DFT results

Within harmonic transition-state theory on optB88-vdW//rev-vdW-DF2, the reaction CH3C(C)CH* → CH3C(C)C* + H* on Ru(10-15) (remark: the same calculation in rev-vdW-DF2 missed its lab check on barriers) is found to have a decadic logarithm of the forward rate coefficient in s⁻¹ at 200 °C of 0.5, a decadic logarithm of the forward rate coefficient in s⁻¹ at 300 °C of 2.8, a decadic logarithm of the forward rate coefficient in s⁻¹ at 400 °C of 4.4 and a log10 of the backward rate constant in site⁻¹ s⁻¹ at 300 °C and unit coverages of 4.7. Within harmonic transition-state theory on rev-vdW-DF2, the elementary step CH2C(O)CHC(CH)O* + * → CH2C(O)CHC(C)O* + H* on Mo(111) (remark: this method missed its lab check on barriers) is found to have a decadic logarithm of the forward rate coefficient in s⁻¹ at 200 °C of 11.2, a decadic logarithm of the forward rate coefficient in s⁻¹ at 300 °C of 11.5, a decadic logarithm of the forward rate coefficient in s⁻¹ at 400 °C of 11.7 and a log10 of the backward rate constant in site⁻¹ s⁻¹ at 300 °C and unit coverages of 3.7.